α-quartz SiO₂(0001) with 9.7 geminal silanols per nm² plus 5.6 HCl per nm², one impact of a neutral 25 eV Ar atom, incident along the normal, aimed at a point 0.1 Å from the highest Si atom, on a line that passes 1.22 Å from Cl 0.6 Å above the top and 0.10 Å from Si 1.1 Å below the top, slab at 0 K, depths below the host's highest atom, negative above it by r2SCAN molecular dynamics (remark: the total energy wasn't well conserved; one trajectory, not a mean) → instantaneous projectile kinetic energy (t = 1.2 fs) 25.01 eV, instantaneous projectile kinetic energy (t = 7.1 fs) 24.90 eV, instantaneous projectile kinetic energy (t = 13 fs) 24.05 eV, instantaneous projectile kinetic energy (t = 19 fs) 20.16 eV, instantaneous projectile kinetic energy (t = 24.1 fs) 14.71 eV, instantaneous projectile kinetic energy (t = 26.9 fs) 12.78 eV
bare Cu(111), one impact of a neutral 35 eV Ar atom, incident along the normal, aimed at a point 0.1 Å from the middle of the widest gap between the top atoms, on a line that passes 1.36 Å from Cu at the top and 1.47 Å from Cu at the top, slab at 0 K, depths below the host's highest atom, negative above it by r2SCAN molecular dynamics (remark: one trajectory, not a mean) → instantaneous projectile kinetic energy (t = 27.8 fs) 12.83 eV, instantaneous projectile kinetic energy (t = 41.2 fs) 3.70 eV, instantaneous projectile kinetic energy (t = 113.6 fs) 1.18 eV, instantaneous projectile kinetic energy (t = 158.6 fs) 2.14 eV, instantaneous projectile kinetic energy (t = 197.5 fs) 2.42 eV, instantaneous projectile kinetic energy (t = 235.5 fs) 2.43 eV